First-principles data

Compound  Symmetry  System  Theory  Remark  Result
tetragonal NiPt9Ta2  P4/mmm  -  SevenNet-0 (machine-learned potential)  -  VRH shear modulus G 50.32 GPa; Hill-averaged Young's modulus 141.0 GPa; second-order elastic constant C11 292.5 GPa; second-order elastic constant C12 219.5 GPa; second-order elastic constant C13 210.6 GPa; second-order elastic constant C33 273.4 GPa
triclinic Al2InB2As5  P1  P1 order with 63% unlike pairs  MACE-MPA-0 (machine-learned potential)  -  VRH shear modulus G 30.67 GPa; Hill-averaged Young's modulus 80.24 GPa; highest Gamma-point phonon wavenumber of the calculated cell 427.6 cm⁻¹; total energy with respect to the Cm configuration with 37% unlike-atom pairs -11.87 meV per atom; Poisson's ratio (Hill) 0.308; calculated Vickers hardness (empirical relation) 4.631 GPa
rhombohedral Zn3Hg3CdSe7  R3m  -  Stillinger-Weber (force field)  -  VRH shear modulus G 23.95 GPa; Hill-averaged Young's modulus 63.21 GPa; second-order elastic constant C11 100.9 GPa; second-order elastic constant C12 44.87 GPa; second-order elastic constant C13 37.44 GPa; second-order elastic constant C33 87.42 GPa
WMo5Al2  P-4m2  -  PET-OMat-S (machine-learned potential)  -  VRH shear modulus G 117.2 GPa; Hill-averaged Young's modulus 298.5 GPa; second-order elastic constant C11 463.6 GPa; second-order elastic constant C12 107.0 GPa; second-order elastic constant C13 120.0 GPa; second-order elastic constant C33 363.7 GPa
rhombohedral SnZr2B  R-3m  -  MACE-MPA-0 (machine-learned potential)  -  VRH shear modulus G 28.39 GPa; Hill-averaged Young's modulus 75.06 GPa; second-order elastic constant C11 135.0 GPa; second-order elastic constant C12 59.43 GPa; second-order elastic constant C13 35.07 GPa; second-order elastic constant C33 111.8 GPa
rhombohedral ScNaTe2  R-3m  -  PET-OMat-S (machine-learned potential)  -  VRH shear modulus G 18.55 GPa; Hill-averaged Young's modulus 46.64 GPa; second-order elastic constant C11 65.04 GPa; second-order elastic constant C12 17.75 GPa; second-order elastic constant C13 19.46 GPa; second-order elastic constant C33 47.20 GPa
rhombohedral ordered Rb1.5KLi0.5As  R-3m  -  r²SCAN  -  VRH shear modulus G 7.40 GPa; Hill-averaged Young's modulus 19.10 GPa; second-order elastic constant C11 31.89 GPa; second-order elastic constant C12 11.58 GPa; second-order elastic constant C13 3.21 GPa
Sn2Te  P63/mmc  -  GGA-PBEsol  -  VRH shear modulus G 12.58 GPa; Hill-averaged Young's modulus 34.78 GPa; second-order elastic constant C11 53.47 GPa; second-order elastic constant C12 43.43 GPa; second-order elastic constant C13 46.80 GPa; second-order elastic constant C33 71.15 GPa
monoclinic Ga3LuC3  Cc  -  SevenNet-l3i5 (machine-learned potential)  -  VRH shear modulus G 56.40 GPa; Hill-averaged Young's modulus 145.8 GPa; Poisson's ratio (Hill) 0.293; longitudinal wave speed c_L in a polycrystal 5.038 km s⁻¹; polycrystalline transverse sound velocity 2.727 km s⁻¹; θ_D from the mean sound velocity 383.9 K
triclinic ordered AgZnAl0.5Ga0.5Te3  P1  -  r²SCAN  -  VRH shear modulus G 19.54 GPa; Hill-averaged Young's modulus 51.52 GPa; Poisson's ratio (Hill) 0.318; longitudinal wave speed c_L in a polycrystal 3.627 km s⁻¹; polycrystalline transverse sound velocity 1.873 km s⁻¹
Ta8Sb  I4/mmm  -  PET-OMat-S (machine-learned potential)  doubtful: the cell is unstable against strain in DFT  VRH shear modulus G 53.29 GPa; Hill-averaged Young's modulus 144.9 GPa; second-order elastic constant C11 217.1 GPa; second-order elastic constant C12 169.0 GPa; second-order elastic constant C13 132.5 GPa; second-order elastic constant C33 243.8 GPa
tetragonal ordered Cd0.2Hg0.8Se  I-4  -  PET-OMAD-S (machine-learned potential)  -  VRH shear modulus G 13.97 GPa; Hill-averaged Young's modulus 38.33 GPa; second-order elastic constant C11 64.84 GPa; second-order elastic constant C12 39.97 GPa; second-order elastic constant C13 45.10 GPa; second-order elastic constant C33 59.51 GPa